Simulation summary

formula  theory  remark  bond dissociation energy at 0 K [eV]
gas-phase dissociation CuCl(PMe3) → Cu(PMe3) + Cl  ωB97M-V//ωB97X-D3(BJ)  not checked against measurements  5.20
gas-phase dissociation InMe(NH3) → InMe + NH3  ωB97M-V//ωB97X-D3(BJ)  not checked against measurements  0.32